Calculations on KInSnP$_{2}$ [R3m] with r2SCAN yield a bulk modulus B$_{0}$ of 37 GPa.
With r2SCAN, we obtain for Ge$_{2}$SbAs$_{3}$ [Pbam] a bulk modulus B$_{0}$ of 19 GPa.